Calculated properties

We ran ωB97M-V//ωB97X-D3(BJ) on the entrance-channel complex of the gas-phase Rh(CH2CHCH2)(CO) + SiH2Cl2 → RhH(CH2CHCH2)(SiHCl2)(CO) oxidative addition (singlet) (remark: not checked against measurements) and found that its ΔH_298 with respect to the isolated reactants is -104.4 kJ/mol.

When Ag substituting for Zn at an intrinsic stacking fault (ISF) on (111) in cubic ZnSe (F-43m, no. 216) (charge -1) is calculated with DFT (r2SCAN) (remark: not checked against measurements), the dopant segregation energy at the site closest to the fault plane, taken from the side of the polar fault with the lower dopant energy, negative values meaning segregation is favored is -0.002 eV and the minimum segregation energy over sites near the planar fault, for the side of the polar fault on which the defect has the lower energy, negative if bound to the fault is -0.008 eV.

When gaseous Co(EtCp) (name: (ethylcyclopentadienyl)cobalt) is calculated with ωB97M-V//ωB97X-D3(BJ), the ΔE_relax (cation, neutral geometry → cation geometry) is -0.04 eV and the E(anion, optimized) − E(anion, neutral geometry) is -0.05 eV.

When gaseous Ru(allyl)2(cod) (cod: 1,5-cyclooctadiene) is calculated with ωB97M-V//PBE0-D3(BJ), the spin multiplicity 2S+1 of the electronic ground state is 1.

We ran RPBE//rev-vdW-DF2 on the reaction CNH* → NH* + C* on Si-terminated ZrSi2(021) (axes c < a < b) and found that its activation energy from the adsorbed reactant is 0.84 eV.

When Ir on Zn's site in wurtzite ZnO (P63mc) (charge +3, atom: Zn with 3 O at 1.90 Å, 5.3 Å from the defect) is calculated with HSE06 ΔSCF on r2SCAN geometries (remark: such values missed their lab check, which had only other elements), the ΔE_B(Zn 2p) relative to the perfect crystal is 1.72 eV.

When the gas-phase reaction AlCpI2 → AlCp + I2 is calculated with transition-state theory on r2SCAN-D4//PBE0-D3(BJ) with Lindemann falloff (remark: the same calculation in ωB97M-V missed its lab check on main-group rates; the saddle lies below the separated products; the program warned about an electronic state; a bond opens before this saddle, over an unknown barrier), the log10 of the upper limit to the rate constant in s⁻¹ at 300 °C in 100 Pa of N2 is -12.4.

We ran r2SCAN+rVV10 on a self-supporting (001)-cut sheet of tetragonal anatase (I41/amd) TiO2 made up of 6 layers of cations (2×2 cell, with 1 H2O taken up on each face per 57 Å² cell) (remark: not checked against measurements; sensitive to the arrangement of H) and found that its magnitude of the vacuum-level offset between the two faces is 0.00 eV and its shift in bulk-based ionization potential from the bare-slab value (averaged over both surfaces) is -0.13 eV.

When the etch step (*N)2(*NH)GeF + HCl(g) → (*N)2GeClF···*NH2 (HCl adding across the Ge-N back bond (to *NH); Ge in place of the reacting Si atom) on β-Si3N4(0001) (NH2: 6.0 nm⁻², NH: 6.0 nm⁻²) (1.50 nm² cell) is calculated with rev-vdW-DF2//r2SCAN+rVV10 (remark: not checked against measurements), the ΔE_rxn from isolated reactants to product is -0.10 eV.

When the reaction O-H* + Hf(MeCp)2Me2 → O-Hf(MeCp)2Me* + CH4 (Hf(MeCp)2Me2 = dimethylbis(methylcyclopentadienyl)hafnium) on amorphous Al2O3 with 7.2 OH per nm² (2.22 nm² cell, gas at 10 Pa) is calculated with transition-state theory on rev-vdW-DF2//r2SCAN+rVV10 (remark: this method missed its lab check on sticking probabilities; includes a surface proton's move; one patch of a glass that a learned potential made; the slab has a lower form), the log10 of the net rate per site in s⁻¹ at 150 °C, ignoring competing reactions is 3.9, the log10 of the net rate per site in s⁻¹ at 250 °C, ignoring competing reactions is 2.8, the log10 of the net rate per site in s⁻¹ at 350 °C, ignoring competing reactions is 1.8 and the log10 of the net rate per site in s⁻¹ at 450 °C, ignoring competing reactions is 1.2.

When the reaction O-H* + HfCp2Me2 → O-Hf(C5H5)Me2* + CpH (HfCp2Me2 = bis(cyclopentadienyl)dimethylhafnium) on amorphous MoO3 with 4.1 OH per nm² (a model of molybdenum's native oxide) (1.46 nm² cell) is calculated with HSE06-D3(BJ)//r2SCAN+rVV10 (remark: r2SCAN+rVV10 missed its lab check on barriers; from a constrained structure, not a true saddle; one patch of a glass that a learned potential made), the activation barrier from the adsorbed state is 1.29 eV and the transition-state level, with the zero of energy at the separated reactants is 0.34 eV.

We ran ωB97M-V//ωB97X-D3(BJ) on the electron-induced heterolysis Ga(NCO)3 → Ga(NCO)2⁺ + NCO⁻ in the gas phase (remark: not checked against measurements) and found that its thermochemical onset at 0 K is 8.69 eV.